DFT results

Zr₃C (space group #166) by r²SCAN -> formation energy -0.47 eV/atom
Li6BaHf2Ti6O20 (space group R-3), neutral O vacancy, O-rich by r2SCAN+U -> formation energy 5.50 eV
Zr3TaC4 (space group Pm-3m) by r²SCAN -> density 8.35 g/cm³, energy above competing phases 26 meV/atom, cohesive energy 7.87 eV/atom, states at Fermi level 0.20 per eV per atom
Ce₅Cu₂Th₂O₁₆ (space group #70) by r2SCAN+U -> calculated least direct gap 1.44 eV